the reactant complex of the gas-phase protolysis Hf(CH3O)I3 + CH3OH → Hf(CH3O)2I2 + HI (singlet) was studied in r2SCAN-D4//ωB97X-D3(BJ) (remark: not checked against measurements), where its relative enthalpy ΔH at 298 K (isolated reactants taken as zero) equals -80.3 kJ/mol.

Within PBE0-D3(BJ)//ωB97X-D3(BJ), an intermediate of the gas-phase protolysis Pt(MeCp)(CH3)3 + HBr → Pt(MeCp)(CH3)2Br + CH4 (2S + 1 = 1, sole reacting bonds: old Pt-C, new H-C) (remark: not checked against measurements) is found to have a relative enthalpy ΔH at 298 K (isolated reactants taken as zero) of 80.3 kJ/mol.

the reactant complex of the gas-phase ligand exchange Sn(N(CH3)2)4 + SiH2Cl2 → Sn(N(CH3)2)3Cl + SiH2ClN(CH3)2 (multiplicity: singlet) was studied in r2SCAN-D4//ωB97X-D3(BJ) (remark: not checked against measurements), where its relative enthalpy ΔH at 298 K (isolated reactants taken as zero) equals -32.0 kJ/mol.

Within r2SCAN-D4//ωB97X-D3(BJ), the reactant complex of the gas-phase protolysis Pt(acac)2 + (CH3)2NNH2 → Pt(CH3N(CH3)NH)(acac) + Hacac (singlet; Hacac: acetylacetone (enol), acac: acetylacetonate) (remark: not checked against measurements) is found to have a relative enthalpy ΔH at 298 K (isolated reactants taken as zero) of -28.6 kJ/mol.

Within PBE0-D3(BJ)//ωB97X-D3(BJ), the reactant adduct in the vapor-phase protolysis step RuOF4 + CH3OH → RuO(CH3O)F3 + HF (multiplicity: singlet) (remark: not checked against measurements) is found to have a relative enthalpy ΔH at 298 K (isolated reactants taken as zero) of -53.1 kJ/mol.

the reactant-complex minimum on the gas-phase potential energy surface for the protolysis TiBr4 + CH3C(O)OH → Ti(CH3C(O)O)Br3 + HBr (multiplicity: singlet) was studied in r2SCAN-D4//ωB97X-D3(BJ) (remark: not checked against measurements), where its relative enthalpy ΔH at 298 K (isolated reactants taken as zero) equals -45.8 kJ/mol.

Within r2SCAN-D4//ωB97X-D3(BJ), the product complex of the gas-phase abstraction Ir(MeCp)(chd) + F → Ir(cyclo[C(CH2)CHCHCHCH])(chd) + HF (doublet; chd: 1,3-cyclohexadiene) (remark: not checked against measurements) is found to have a relative enthalpy ΔH at 298 K (isolated reactants taken as zero) of -227.0 kJ/mol.

Within r2SCAN-D4//ωB97X-D3(BJ), the reactant complex of the gas-phase ligand exchange MoHCp(CO)3 + Al(CH3)3 → MoH(CH3)(CO)3 + Al(CH3)2Cp (multiplicity: singlet) (remark: not checked against measurements) is found to have a relative enthalpy ΔH at 298 K (isolated reactants taken as zero) of -34.3 kJ/mol.

the reactant complex of the gas-phase oxidative addition Rh(C2H4)(acac) + N2H4 → Rh(C2H4)(acac)(NH2)2 (singlet; acac: acetylacetonate) was studied in PW6B95-D3(BJ)//ωB97X-D3(BJ) (remark: not checked against measurements), where its relative enthalpy ΔH at 298 K (isolated reactants taken as zero) equals -149.2 kJ/mol.

the reactant adduct in the vapor-phase protolysis step In(CH3)3 + H2O2 → In(CH3)2(OOH) + CH4 (multiplicity: singlet) was studied in ωB97M-V//ωB97X-D3(BJ) (remark: not checked against measurements), where its relative enthalpy ΔH at 298 K (isolated reactants taken as zero) equals -38.3 kJ/mol.

an intermediate of the gas-phase ligand exchange MnCp2 + AlCl3 → MnCpCl + AlCpCl2 (sextet, with both the old and the new bonds) was studied in ωB97M-V//ωB97X-D3(BJ) (remark: not checked against measurements; a ground state's spin is unsure), where its relative enthalpy ΔH at 298 K (isolated reactants taken as zero) equals -121.4 kJ/mol.

Within PW6B95-D3(BJ)//ωB97X-D3(BJ), the product complex of the gas-phase protolysis Mo((CH3)3CN)2(N(CH3)2)2 + CH3CH(CH3)OH → Mo(CH3CH(CH3)O)((CH3)3CN)2(N(CH3)2) + HN(CH3)2 (multiplicity: singlet) (remark: not checked against measurements) is found to have a relative enthalpy ΔH at 298 K (isolated reactants taken as zero) of -69.9 kJ/mol.

Within ωB97M-V//ωB97X-D3(BJ), an intermediate species formed as SiCl(CH3)3 and PH3 undergo gas-phase protonolysis to CH3Si(CH3)2PH2 and HCl (2S + 1 = 1, sole reacting bonds: old H-P, new Si-P) (remark: not checked against measurements) is found to have a relative enthalpy ΔH at 298 K (isolated reactants taken as zero) of 128.5 kJ/mol.

the prereaction complex for the ligand exchange IrH2F4(g) + SiH4(g) → IrH3F3(g) + SiH3F(g) (doublet state) was studied in PW6B95-D3(BJ)//ωB97X-D3(BJ) (remark: not checked against measurements; a species has a lower, rearranged form; strong spin-orbit coupling is left out), where its relative enthalpy ΔH at 298 K (isolated reactants taken as zero) equals 25.5 kJ/mol.

the product complex of the gas-phase protonolysis Mo(N(CH3)2)4 + HI → Mo(N(CH3)2)3I + HN(CH3)2 (multiplicity: singlet) was studied in r2SCAN-D4//ωB97X-D3(BJ) (remark: not checked against measurements), where its relative enthalpy ΔH at 298 K (isolated reactants taken as zero) equals -111.6 kJ/mol.

Within PBE0-D3(BJ)//ωB97X-D3(BJ), the product-side complex on the gas-phase ligand-exchange pathway from CoCl2 + Al(C2H5)3 to Co(C2H5)Cl + Al(C2H5)2Cl (S = 3/2) (remark: not checked against measurements) is found to have a relative enthalpy ΔH at 298 K (isolated reactants taken as zero) of -169.4 kJ/mol.